DFT results

a-In–Ga–Zn–O with cation ratio In:Ga:Zn = 1:1:2, Ga atom (neighbours O at 1.85, 1.86, 1.87 and 1.92 Å; nearest metal Zn at 2.81 Å; 4.06 Å from the defect) at an O vacancy with one H 4.3 Å away (charge 0; as H on metal; the missing O was bonded to 2 In and 2 Zn; the metals nearest to the vacant site are Zn at 1.9 Å, In at 2.1 Å, Zn at 2.2 Å, Zn at 2.6 Å and Zn at 3.2 Å); r²SCAN (remark: not checked against measurements; a learned potential made the glass; it may ionize in a larger cell; this method's Ga and In couplings were 30 to 70% too small in two measured radicals; the isotropic part lacks core polarization; this form is never the stable one in HSE06); isotropic ⁶⁹Ga hyperfine coupling: 124 MHz; principal ⁶⁹Ga hyperfine value (smallest in size): 121 MHz; principal ⁶⁹Ga hyperfine value (middle in size): 121 MHz; principal ⁶⁹Ga hyperfine value (largest in size): 131 MHz
a-In–Ga–Zn–O with cation ratio In:Ga:Zn = 1:4:1, Ga atom (neighbours O at 1.83, 1.85, 1.89 and 1.94 Å; nearest metal Ga at 3.13 Å; 4.45 Å from the defect) at an O vacancy (charge +1; the missing O was bonded to 2 Ga and 1 Zn; nearest metals Ga at 1.7 Å, Ga at 2.5 Å, Zn at 2.6 Å, Ga at 2.9 Å and Ga at 3.5 Å); r²SCAN (remark: not checked against measurements; a learned potential made the glass; it may ionize in a larger cell; this method's Ga and In couplings were 30 to 70% too small in two measured radicals; the isotropic part lacks core polarization; this form is never the stable one in HSE06); isotropic ⁶⁹Ga hyperfine coupling: 183 MHz; principal ⁶⁹Ga hyperfine value (smallest in size): 179 MHz; principal ⁶⁹Ga hyperfine value (middle in size): 179 MHz; principal ⁶⁹Ga hyperfine value (largest in size): 191 MHz